Computed values

## Ge5Si [No. 44], (001) biaxial strain, ε = -0.5%
r2SCAN0 results
theoretical minimum direct band gap: 2.181 eV

## NiSc [No. 221], (001) biaxial strain, ε = -1.5%
GGA-PBEsol results
remark: doubtful
ΔE vs. the undeformed cell: 4.839 meV/atom

## SrMgF4 [Pmn21]
DFT-LDA results
theoretical minimum direct band gap: 6.230 eV

## B4N3P [No. 38]
GFN1-xTB (tight binding) results
theoretical electronic band gap: 0.27 eV

## SiGeO4 [Cmmm]
GGA-PBEsol results
average volume per atom: 8.6 Å3/atom

## MnCoSn2O6 [No. 146], (0001) biaxial strain, ε = -3.6%
rigid-ion Morse (force field) results
average volume per atom: 11.2 Å3/atom

## SnFCl [No. 129], using the PbFCl cell parameters
r²SCAN results
theoretical minimum direct band gap: 3.185 eV

## ordered SnS1.5Te0.5 [No. 5], P = 1.5 GPa
B3PW91 results
theoretical electronic band gap: 2.45 eV